crystal, symmetry, theory, ΔE_f [eV per atom]
rhombohedral Zr₂Nb₅Rh₆, #166, r2SCAN, -0.54
hexagonal HfTi₈C, #194, r2SCAN, -0.18
tetragonal Sr₂FeN₂, #139, r2SCAN, -0.61
YMnRuO6, P-31c, r2SCAN, -2.23